DFT results

## double perovskite NbLa₂LiO₆, uniaxial strain ε = -0.5% along [001]
r²SCAN results
theoretical band gap: 3.9 eV